1. m-HfO2, interstitial Ru atom, charge -1, spin 1/2, about C1 symmetry, nucleus: O with 4 Hf at 2.18 to 2.32 Å and 1 Ru at 2.28 Å, 2.28 Å from the atom with the most spin: r²SCAN on HSE06 geometries (remark: this charge is never the stable one) e²qQ/h for ¹⁷O -1.65 MHz, net spin within the atom's Voronoi cell 0.083 electrons
2. the gas-phase dissociative ionization e⁻ + Hf(vinyl)(OMe)3 → Hf(OMe)3⁺ + C2H3 + 2 e⁻: B2GP-PLYP-D3(BJ)//ωB97X-D3(BJ) (remark: not checked against measurements) 0 K thermochemical limit for the reaction 9.67 eV
3. melt-quenched amorphous InGaZnO4 (quench rate 270 K/ps), Ga atom (bonded to 4 O at 1.80 to 1.89 Å), defect-free quenched configuration #6: LAK on r²SCAN geometries (remark: such values missed their lab check; a learned potential made the glass) ⁷¹Ga NMR quadrupolar coupling parameter C_Q 20.9 MHz
4. the reaction CH3CH2OH* → CH3CHOH* + H* on Mo(110) precovered with 5.3 Br per nm², 1.12 nm² cell: r²SCAN+rVV10//rev-vdW-DF2 (remark: the same calculation in rev-vdW-DF2 missed its lab check on clean surfaces' barriers; the layer rearranges into a higher form than its reference, and a lower one may exist; the barrier may be too high, as the path starts above the reactants' lowest state) activation energy (E_a) relative to the adsorbed reactant state 0.97 eV, transition-state energy relative to the separately adsorbed products 0.92 eV
5. oxygen interstitial close to the amorphous Al2O3/amorphous InGa3Zn2O8 interface, 1.2 Å into the amorphous Al2O3 from interface 2, bonded to 1 Ga + 1 O + 1 Zn at charge +2, bonded to 2 Al + 1 Zn at charge -2, Fermi level at the VBM of amorphous InGa3Zn2O8, against O2 molecules: HISS (remark: one site in one model; not checked against measurements) defect formation energy E_f for q = -1 3.70 eV
6. gas-phase reaction Al(MeCp)I2 → AlHI2 + cyclo[C(CH2)CHCHCHCH]: PBE0-D3(BJ) (remark: the same calculation in ωB97M-V missed its lab check on main-group barriers; the saddle lies below the separated products; a bond opens before this saddle, over an unknown barrier) enthalpy of activation at 298 K for a single step 205.0 kJ/mol, activation entropy ΔS‡ at 298 K, 1 bar, one step -11 J/(mol K)
7. alpha-quartz SiO2 (P3221), F on O's site next to F on O's site, charge -1, spin 1/2, about C1 symmetry, nucleus: O with 2 Si at 1.58 to 1.70 Å, 1.7 Å from the atom with the most spin: HSE (remark: this charge is never the stable one) ¹⁷O A-tensor eigenvalue of smallest magnitude -88.9 MHz, intermediate-magnitude principal value of the ¹⁷O hyperfine tensor -89.9 MHz, principal component of A(¹⁷O) with the largest absolute value -110 MHz, A_iso^core(¹⁷O) 3.64 MHz
8. single Ag atom on free-standing graphene with an N-doped divacancy (4 rim C atoms replaced by N): HSE06+rVV10 on r²SCAN+rVV10 geometries (remark: not checked against measurements; leaving the opening costs more) permeation barrier across the sheet, referenced to the landing site 0.38 eV, penetration barrier through the sheet from the most stable site 0.30 eV
9. two-atom system of uncharged Rb and Pb in free space, most stable electronic state found, E = 0 for the dissociated atoms: scalar-relativistic MP2 (remark: not checked against measurements) pair interaction energy at an interatomic distance of 0.45 Å 5022.0 eV, pair interaction energy at an interatomic distance of 0.5 Å 3582.3 eV, pair interaction energy at an interatomic distance of 0.6 Å 1960.6 eV, pair interaction energy at an interatomic distance of 0.7 Å 1157.8 eV, pair interaction energy at an interatomic distance of 0.8 Å 706.6 eV, pair interaction energy at an interatomic distance of 0.9 Å 439.0 eV
10. amorphous In-Ga-Zn oxide (In:Ga:Zn = 2:1:3), In atom (neighbours O at 2.08, 2.12, 2.15, 2.22 and 2.23 Å; nearest metal Ga at 3.13 Å; 4.61 Å from the defect) at an O vacancy (charge +1; the missing O was bonded to 1 Ga and 2 Zn; nearest metals Ga at 1.7 Å, Zn at 2.0 Å, Zn at 2.1 Å, Zn at 3.0 Å and Ga at 3.5 Å): HSE06 on r²SCAN geometries (remark: a learned potential made the glass; this form is never the stable one in HSE06) s-orbital spin population in the atom's PAW sphere 0.003 electrons, atomic p spin population (PAW sphere) 0.001 electrons, n_d↑ − n_d↓ in the atom's PAW sphere 0.001 electrons
11. a-In–Ga–Zn–O with cation ratio In:Ga:Zn = 1:3:6, O atom (bonded to 1 In, 1 Ga and 2 Zn; to 1 In, 1 Ga and 1 Zn without the defect; 2.59 Å from the defect) at an O vacancy holding one H (charge -1; as H on metal; the missing O was bonded to 2 Ga and 2 Zn; nearest metals Ga at 1.3 Å, Zn at 1.8 Å, Zn at 2.0 Å, Zn at 3.1 Å and Ga at 3.6 Å): LAK on r²SCAN geometries (remark: such values missed their lab check; a learned potential made the glass; metals trap two of the electrons, and in HSE06 such forms are almost never as stable as charge +1; includes a lasting rearrangement of the glass) ¹⁷O quadrupolar coupling constant C_Q -2.45 MHz
12. gas-phase dissociative ionization e⁻ + nPrCHO → nPr⁺ (rearranged) + HCO + 2 e⁻, parent molecule: butanal: PBE0-D3(BJ)//ωB97X-D3(BJ) 0 K thermochemical limit for the reaction 10.68 eV
13. single adatom of Mo on the Ru(0001) substrate capped with one pseudomorphic Pd layer: r²SCAN+rVV10 (remark: this method missed its lab check on metal adatoms; functionals disagree on its spin; the added element's arrangement is assumed) energy change on adsorbing an isolated atom on the surface (negative if bound) -2.853 eV
14. gaseous HfMe4, name: tetramethylhafnium: ωB97M-V//ωB97X-D3(BJ) (remark: not checked against measurements; the ion is at best metastable) adiabatic electron affinity E_ea -0.31 eV, anion vertical electron detachment energy (VEDE) 0.53 eV
15. CH3NH2 adsorbed on the Si-terminated (112) surface of tetragonal MoSi2: optB88-vdW//rev-vdW-DF2 (remark: the same calculation in rev-vdW-DF2 missed its lab check) energy of adsorption (negative = exothermic) -1.24 eV, ΔE_f (vs. CH4(g), NH3(g), H2(g)) -0.21 eV
16. the gas-phase reaction [In(NMe2)]2 → 2 In(NMe2): a collision-limit estimate on CCSD(T)//PBE0-D3(BJ) (remark: not checked against measurements) log10 k_∞ (s⁻¹), upper bound, 200 °C 5.1, log10 k_∞ (s⁻¹), upper bound, 300 °C 7.5, log10 k_∞ (s⁻¹), upper bound, 400 °C 9.1